First-principles data

compound	space group	case	method	ionisation energy [eV]
AgCuIn₂S₄	I4̄2m	(100)-oriented surface, 14.1 Å film	hybrid DFT (HSE06)	6.61
wurtsalt ZnZrN₂	-	(112̄0)-oriented surface, 9.8 Å film	HISS	5.16